SmO (space group Fm-3m), at 12 GPa by PW91 => net moment 2.90 μB/atom
hexagonal AuCo4In3 (space group P-6m2), P = 7.5 GPa by PBEsol => net moment 0.83 μB/atom
A-Gd2O3 by LDA+U => net moment 2.80 μB/atom
Fe2Pt3Co3 (space group P4mm) by PBE => net moment 1.46 μB/atom